{"formula": "NP2PdSr6", "sg": "P21/c", "xc": "r²SCAN+rVV10 shifted to the HSE06 gap", "static refractive index n(0)": 3.50, "electronic dielectric constant": 12.2, "refractive index at a wavelength of 589 nm": 3.39, "static electronic birefringence": 0.269, "589 nm birefringence": 0.468, "direct-transition absorption onset at α = 1 × 10⁴ cm⁻¹ [eV]": 0.50}
{"formula": "Br6CsInK2", "sg": "R3", "xc": "r²SCAN+rVV10 shifted to the HSE06 gap", "static refractive index n(0)": 1.70, "electronic dielectric constant": 2.90, "refractive index at a wavelength of 589 nm": 1.74, "static electronic birefringence": 0.004, "589 nm birefringence": 0.004, "Abbe number V_d": 27}